C<sub>18</sub>H<sub>2</sub>BrClF<sub>10</sub> in P-1, No. 2
functional: r2SCAN+rVV10
heat of formation: -0.55 eV per atom

orthorhombic LuMnO<sub>3</sub>
functional: r2SCAN+U
heat of formation: -3.00 eV per atom

CuGa<sub>2</sub>Rh<sub>4</sub>Sc in P4/mmm, No. 123
functional: r²SCAN
heat of formation: -0.75 eV per atom

C<sub>13</sub>H<sub>6</sub>F<sub>5</sub>N in P-1, No. 2
functional: r2SCAN+rVV10
heat of formation: -0.35 eV per atom

C<sub>24</sub>H<sub>20</sub>Cl<sub>2</sub>CuN<sub>4</sub>O<sub>4</sub> in P-1, No. 2
functional: r2SCAN+rVV10
heat of formation: -0.16 eV per atom

Cu<sub>3</sub>S<sub>8</sub>Tl<sub>3</sub>V<sub>2</sub> in C2, No. 5
functional: r²SCAN
heat of formation: -0.74 eV per atom

Au<sub>3</sub>Pd<sub>3</sub>Sc<sub>2</sub> in R32, No. 155
functional: r²SCAN
heat of formation: -0.72 eV per atom

TaOBrCl2 in C2/m
functional: r2SCAN+rVV10
heat of formation: -1.94 eV per atom

Cs<sub>2</sub>MgPo<sub>2</sub> in Ibam, No. 72
functional: r2SCAN+rVV10
heat of formation: -1.10 eV per atom

ITcTh in R-3m, No. 166
functional: r2SCAN+rVV10
heat of formation: -0.76 eV per atom

Hf<sub>2</sub>N<sub>2</sub>O in P1, No. 1
functional: r²SCAN
heat of formation: -2.46 eV per atom

Sc4Mg3Al in R-3m
functional: r²SCAN
heat of formation: -0.16 eV per atom

Ga<sub>3</sub>PtSr<sub>2</sub> in Fmmm, No. 69
functional: r²SCAN
heat of formation: -0.70 eV per atom

La2Ge3 in Immm
functional: r²SCAN
heat of formation: -0.81 eV per atom

Ag<sub>4</sub>AlZn<sub>15</sub> in P4/mmm, No. 123
functional: r²SCAN
heat of formation: 0.02 eV per atom

Cu<sub>4</sub>GeLaP<sub>2</sub> in P4/nmm, No. 129
functional: r²SCAN
heat of formation: -0.47 eV per atom

ThScZn2Ga2 in P-3m1
functional: r²SCAN
heat of formation: -0.59 eV per atom

Ga<sub>2</sub>HfNb<sub>2</sub> in P4/mbm, No. 127
functional: r²SCAN
heat of formation: -0.48 eV per atom

F<sub>7</sub>HgRb<sub>4</sub> in C2/m, No. 12
functional: r²SCAN
heat of formation: -2.40 eV per atom

SrRhPdBi2 in P21/m
functional: r2SCAN+rVV10
heat of formation: -0.56 eV per atom

PrSbO4 in P21/c
functional: r²SCAN
heat of formation: -2.53 eV per atom

AmO<sub>6</sub>Sr<sub>2</sub>Yb in P2<sub>1</sub>/c, No. 14
functional: r²SCAN
heat of formation: -3.10 eV per atom

CSbSc<sub>3</sub> in Cmcm, No. 63
functional: r²SCAN
heat of formation: -0.86 eV per atom

Mn<sub>3</sub>SiW<sub>2</sub> in R-3m, No. 166
functional: r²SCAN
heat of formation: -0.14 eV per atom